[r2SCAN+rVV10] C16H16I2O14Zn2 in C2: n-type DOS effective mass = 17 m₀, effective density of states for electrons at T = 300 K = 1.7e+21 cm^-3, energy of the next conduction band above the lowest one = 0.19 eV, hole effective mass = 6.8 m₀, hole density-of-states effective mass = 5.6 m₀, hole effective density of states (Nv) at 300 K = 3.3e+20 cm^-3